crystal; symmetry; system; functional; PBEsol rms displacement of La along one axis at 298 K [Å]
tetragonal LaMg2Si2; I4/mmm; element: La; PBEsol, harmonic; 0.081